Formula	Space group	Functional	Remark	Maximum zone-center phonon frequency (no LO-TO splitting) [1/cm]
orthorhombic Ag1 Ga1 Sr2	Amm2	MACE-MPA-0 (machine-learned potential)	doubtful: it relaxed to a cell whose proportions differ from the given one's by over 8%; without LO-TO splitting	134
tetragonal Nb1 Ta2 W5	I4/mmm	PET-MAD-S 1.6 (machine-learned potential)	without LO-TO splitting	217
Au3CuGa2	Pmmn	DFT-PBEsol	without LO-TO splitting	206
tetragonal Ag3 Ti4	I4/mmm	EAM (force field)	without LO-TO splitting	256